{"formula": "SiCH3/Mo5Si3(110) (Si-terminated)", "xc": "optB88-vdW//rev-vdW-DF2", "remark": "the same calculation in rev-vdW-DF2 missed its lab check", "formation energy (against CH4(g), SiH4(g) and H2(g)) [eV]": -0.37}
{"formula": "additional cadmium atom in the amorphous Si3N4 matrix", "case": "EF halfway between the valence and conduction band edges", "xc": "PBEsol on r2SCAN geometries", "remark": "not checked against measurements; a learned potential made the glass; no lower charge was tried; the guest binds to a flaw of the glass in some cells", "most stable charge state [e]": 0.00}
{"formula": "the aqueous cleavage of the Si-C bond of Si(OSiH3)2(OH)-CH3 (a cluster model of a low-k organosilicate) by two HF", "case": "3 further explicit waters, etchant at 1 mol/L, its parts already together, an alternative to the lowest path found, associative path", "xc": "ωB97M-V/C-PCM//B3LYP-D4", "remark": "this method missed its lab check", "Gibbs energy barrier at 25 °C (largest rise from the reactants or any minimum reached first) [kJ/mol]": 187.4}
{"formula": "amorphous In-Ga-O with In:Ga = 1:2", "case": "O atom (bonded to 1 In and 2 Ga; 3.90 Å from the defect) at interstitial H (charge -1; as H on metal; nearest metals Ga at 1.6 Å, In at 2.5 Å, Ga at 2.7 Å, Ga at 2.8 Å and In at 3.5 Å)", "xc": "r2SCAN", "remark": "not checked against measurements; a learned potential made the glass; usually not the lowest form at this charge; includes a lasting rearrangement of the glass; without the cell's charged background, about 0.2 eV higher per unit of positive charge; with the core hole its sign may differ", "initial-state O 1s binding-energy shift (relative to its element's mean in the defect-free film) [eV]": -0.13, "initial-state O 1s binding-energy shift (relative to the same atom without the defect) [eV]": 0.00}
{"formula": "Mo3Al", "sg": "#223", "case": "vacancy-mediated lithium diffusion, on the Mo sublattice, in a pair with one Mo vacancy", "xc": "r2SCAN", "remark": "not checked against measurements; an upper bound; activation energies built on it missed their lab check", "migration barrier (along [010]) [eV]": 3.41, "upper bound on the migration barrier (in all three dimensions) [eV]": 3.58, "top of the highest hop in which the guest moves (above the lowest guest-vacancy pair) [eV]": 1.74}
{"formula": "N on Si's site near the interface of pseudomorphic Si0.75Ge0.25 on Si(001)", "case": "in the Si0.75Ge0.25, 0.3 Å away from interface 1, site bonded to 1 germanium and 3 silicon atoms", "xc": "r2SCAN", "remark": "one site in one model; shallow levels aren't counted", "stable charge with the Fermi level at the VBM of Si0.75Ge0.25 [e]": 0.00, "stable charge with the Fermi level at the CBM of Si0.75Ge0.25 [e]": -1}
{"formula": "H diffusion in W (bulk)", "xc": "PBEsol", "remark": "the same calculation in r2SCAN missed its lab check", "energy of the substitutional H above the most stable state of H there [eV]": 2.12, "energy of the interstitial H above the most stable state of H there [eV]": 0.00}
{"formula": "Si on C's site near the interface of nitrided SiO2 on the polar faces of 4H-SiC", "case": "3.1 Å into the 4H-SiC from interface 2, the C face, (000-1), of 4H-SiC against nitrided SiO2, at a site bonded to 4 Si", "xc": "HSE06", "remark": "one site in one model; not converged with the cell's size; this method missed its lab check; includes rebonding", "vertical level above valence band of 4H-SiC (charge +1 to 0) [eV]": 1.85, "relaxation energy after the vertical transition (charge +1 to 0) [eV]": 1.45, "vertical level above valence band of 4H-SiC (charge 0 to +1) [eV]": 0.02, "relaxation energy after the vertical transition (charge 0 to +1) [eV]": 0.38, "mass-weighted displacement ΔQ between the charge states (+1/0) [amu^½ Å]": 8.4}
{"formula": "RhCl(CO)2* + Al* → Rh(CO)2* + AlCl* on Rh(211) (5.6 Al/nm² precoverage)", "case": "1.07 nm² of surface per periodic cell", "xc": "harmonic transition-state theory on r2SCAN+rVV10//rev-vdW-DF2", "remark": "the same calculation in rev-vdW-DF2 missed its lab check on clean surfaces' barriers; a ligand is bound by another atom than usual; an adsorbed state may be short-lived; it may split as it lands; the slab's lower magnetic state isn't used; may be too fast, as any rise to the separated fragments isn't counted", "log10 of the forward rate constant in s⁻¹ (200 °C, per site at unit coverages)": 9.9, "log10 of the forward rate constant in s⁻¹ (300 °C, per site at unit coverages)": 10.4, "log10 of the forward rate constant in s⁻¹ (400 °C, per site at unit coverages)": 10.8}
{"formula": "amorphous Si3N4 with NH2 and NH (rearranged configuration)", "case": "one impact of a neutral 5 eV H atom, incident along the normal, aimed at a point 0.1 Å from the highest Si atom, on a line that passes 0.60 Å from H 0.7 Å above the top and 0.66 Å from N at the top, slab at 0 K, at the moment of the greatest force on the projectile", "xc": "r2SCAN", "remark": "not checked against measurements; one trajectory, not a mean; a learned potential made the glass", "potential energy (relative to the slab at rest and the projectile far away) [eV]": 2.15}
{"formula": "ZnF2(110) facet", "case": "reaction Zn* + 2 F* + PEt3(g) → Zn vacancy + ZnF2(PEt3)(g) at a top Zn atom (originally bonded to 5 F), simulation cell with a 1.65 nm² cross-section parallel to the surface", "xc": "r2SCAN+rVV10", "remark": "not checked against measurements", "overall reaction energy per atom removed [eV]": 2.75}
{"formula": "Al(C2H5)3Br* → Al(C2H5)3* + Br* on D0₂₃-ZrAl3(110), Al-terminated", "xc": "harmonic transition-state theory on optB88-vdW//rev-vdW-DF2", "remark": "the same calculation in rev-vdW-DF2 missed its lab check on barriers", "log10 of the forward rate constant in s⁻¹ (200 °C)": 8.9, "log10 of the forward rate constant in s⁻¹ (300 °C)": 9.7, "log10 of the forward rate constant in s⁻¹ (400 °C)": 10.2, "log10 of the backward rate constant in s⁻¹ (300 °C, per site at unit coverages)": 7.0}
{"formula": "copper (Cu)", "sg": "#225", "case": "random substitution of copper by cobalt, concentration of 12.0 per 100 lattice sites, magnetic moments initialized parallel", "xc": "PBEsol", "remark": "from only two cells", "root-mean-square displacement of the atoms from their lattice sites [Å]": 0.03, "largest principal strain against the perfect crystal at equal volume (in any cell, uncertain by up to 2 points) [%]": 0.2}
{"formula": "m-phase HfO2 (P21/c) containing magnesium at 3.12% and niobium at 6.25% of all cations", "case": "stress-free, Hf29Nb2MgO64 SQS supercell, one configuration", "xc": "r2SCAN", "remark": "not checked against measurements", "energy relative to the polar Pca21 phase [meV per formula unit]": -59.4}
{"formula": "non-polar orthorhombic (Pbcn) HfO2 with Ba on 6.25% of the cation sites and Ta on 12.5% of the cation sites", "case": "stress-free, one quasi-random Hf26Ta4Ba2O64 cell", "xc": "r2SCAN+rVV10", "remark": "not checked against measurements", "computed band gap (counting any defect levels) [eV]": 4.1}
{"formula": "4H-SiC", "sg": "P63mc", "case": "As on Si's site next to interstitial H, on the quasi-cubic site of Si, net spin 1 μB at charge +1 and 0 μB at charge 0, in a metastable form at charge 0", "xc": "DD-r2SCAN", "remark": "one charge is never the lowest (negative U)", "mass-weighted displacement ΔQ between the charge states (+1/0) [amu^½ Å]": 1.38, "largest displacement of an atom between the charge states (+1/0) [Å]": 0.25}
{"formula": "Al3Lu", "sg": "#221", "case": "one extra Cl atom, occupying an Al site after displacing its Al atom", "xc": "r2SCAN", "remark": "not checked against measurements; a host atom left its site as it relaxed; may not be converged with the cell's size", "formation energy relative to that of Cl's most stable site (extreme Al-rich limit, where a native defect costs no energy) [eV]": 1.38, "formation energy relative to that of Cl's most stable site (extreme Lu-rich limit, where a native defect costs no energy) [eV]": 1.79, "formation energy relative to that of Cl's most stable site (chemical potentials midway between their two extremes) [eV]": 1.29}
{"formula": "diamond-cubic germanium", "sg": "#227", "case": "Y_Ge, at the measured lattice, charge 0, spin 1/2, about C3v symmetry, nucleus: Y with 10 Ge at 2.69 to 3.58 Å, part of the defect, 3.58 Å from the atom with the most spin", "xc": "DD-PBE0 on HSE06 geometries", "remark": "this charge is never the stable one; probably depends on the cell's size; sensitive to the k-mesh", "net spin on the atom (in its Voronoi cell) [electrons]": 0.014}
{"formula": "InMe3 adsorbed on bare monoclinic WO3(001)", "case": "undissociated, 0.92 molecules/nm²", "xc": "r2SCAN+rVV10", "remark": "partly dissociated, with a bond stretched by over 18%; at best metastable, as a reacted form is lower in r2SCAN+rVV10", "net Bader charge on the adsorbate [e]": 0.31, "vacuum level shift on adsorption [eV]": -1.33}
{"formula": "amorphous HfO2 with a surface OH concentration of 6.7 per nm²", "case": "reaction O-H* + ZrCp(NMe2)3 → O-Zr(C5H5)(NMe2)2* + HNMe2 (first ligand exchange), cell cross-section 1.19 nm² parallel to the surface", "xc": "ωB97M-V//r2SCAN+rVV10", "remark": "r2SCAN+rVV10 missed its lab check on barriers; a barrierless path may exist; one patch of a glass that a learned potential made; other bonds change too; the path ends above the lowest product, and the step's own rise may be far lower", "overall barrier (largest rise from any state to a later one, desorption included) [eV]": 0.69}
{"formula": "wurtzite gallium mononitride", "case": "S_N–Fe_Ga pair, charge +1, spin 5/2, about C3v symmetry, nucleus: Ga with 4 N at 1.94 to 1.96 Å, 3.23 Å from the atom with the most spin, mean of 6 alike", "xc": "PBEsol on HSE06 geometries", "quadrupole coupling eQVzz/h of ⁶⁹Ga [MHz]": -5.41, "net spin on the atom (in its Voronoi cell) [electrons]": 0.015}
{"formula": "Zn_5 on θ-TaN(0001) terminated by 1 ML NH at the next N sites", "case": "unreacted on the surface", "xc": "PBEsol", "remark": "the same calculation in r2SCAN+rVV10 missed its lab check; a larger cell may hold a lower, longer shape; an idealized termination", "energy of the heaped or upright form less the flat-lying form [eV]": -0.88}
{"formula": "hydroxylated rutile SnO2(110) at terminal and bridging OH coverages of 4.7 and 4.7 per nm²", "case": "reaction O-ZnMe* + H2O → O-Zn(OH)* + CH4 (co-reactant's ligand exchange; following O-H* + ZnMe2 → O-ZnMe* + CH4; the grafted Zn is bonded to one O and one OH of the surface), cell cross-section 1.29 nm² parallel to the surface", "xc": "transition-state theory on r2SCAN+rVV10", "remark": "this method missed its lab check on barriers; sensitive to the slab's thickness", "log10 of the rate constant of crossing the barrier in s⁻¹ (from the adsorbed state, 400 °C)": 4.7}
{"formula": "a-InGaZnO (In:Ga:Zn = 5:1:3)", "case": "In atom (bonded to 5 O; to 6 O without the defect; 2.29 Å from the defect) at an O vacancy holding one H (charge +1; as H on metal; the missing O was bonded to 1 In, 1 Ga and 1 Zn; nearest metals Ga at 1.7 Å, Zn at 1.8 Å, In at 2.3 Å, Zn at 3.4 Å and In at 3.5 Å)", "xc": "r2SCAN", "remark": "not checked against measurements; a learned potential made the glass; without the cell's charged background, about 0.2 eV higher per unit of positive charge; with the core hole its sign may differ", "initial-state In 1s binding-energy shift (relative to its element's mean in the defect-free film) [eV]": 0.14, "initial-state In 1s binding-energy shift (relative to the same atom without the defect) [eV]": 0.59}